{"compound": "BaUO₄", "space_group": "Pbcm, no. 57", "method": "r²SCANh", "cell volume per atom [Å3/atom]": 16.1}